GeH2Br2 (C2/c, monoclinic) by rVV10 -> conduction-band effective mass 0.53 m0
CO2 phase III, at 4 GPa by rev-vdW-DF2 -> conduction-band effective mass 1.33 m0